{"compound": "Hf₂CSi", "space_group": "Pmmn, #59", "method": "rev-vdW-DF2", "density of states within about 0.2 eV of the Fermi level [states/eV per atom]": 0.254}
{"compound": "TiN", "system": "-3% equibiaxial strain in (001)", "method": "revPBE", "density of states within about 0.2 eV of the Fermi level [states/eV per atom]": 0.398, "mean Fermi velocity [10⁵ m/s]": 7.325}